First-principles data

* reaction Mo((CH3)3CN)Cl* → MoCl* + (CH3)3CN* on Mo(110): RPBE//rev-vdW-DF2 (remark: the saddle is mainly another motion than the bond's breaking) activation barrier from the adsorbed reactant 0.59 eV
* the reaction N2H4* → NH2NH* + H* on Ru(0001) precovered with 2.5 acac per nm², 1.59 nm² cell, acac: acetylacetonate: RPBE//rev-vdW-DF2 (remark: the barrier may be too high, as the path starts above the reactants' lowest state) activation barrier from the adsorbed reactant 0.99 eV, reverse activation barrier from the separately adsorbed products 1.56 eV
* the reaction cyclo[CH(O)CHCHCHCHCH]* → C6H6* + O* on Ir(211): r2SCAN+rVV10//rev-vdW-DF2 (remark: the same calculation in rev-vdW-DF2 missed its lab check) activation barrier from the adsorbed reactant 1.07 eV
* loss of one N atom from adsorbed NCCN to the Rh(111) surface, leaving CCN* and N*: optB88-vdW//rev-vdW-DF2 (remark: the same calculation in rev-vdW-DF2 missed its lab check) activation barrier from the adsorbed reactant 0.79 eV